{"formula": "intergranular diffusion of Si along the Σ5 (310)[001] symmetrical tilt boundary in fcc Al", "xc": "r²SCAN", "remark": "this method missed its lab check", "migration barrier of the pair of substitutional Si and a vacancy on Al sites (along [001]) [eV]": 0.53, "migration barrier of the pair of substitutional Si and a vacancy on Al sites (along [1-30]) [eV]": 0.73, "migration barrier of the Si interstitial or interstitialcy (along [001]) [eV]": 0.39, "migration barrier of the Si interstitial or interstitialcy (along [1-30]) [eV]": 0.83}